First-principles data

| crystal | space group | functional | remark | ΔH_mix relative to CsSbO₃ (Pm3̄m) and CsNbO₃ (Pm3̄m) [meV/atom] |
|---|---|---|---|---|
| NbCs₂SbO₆ | Fm3̄m, #225 | MACE-MPA-0 (machine-learned potential) | doubtful: the cell and its end members may not have kept one structure | -18.65 |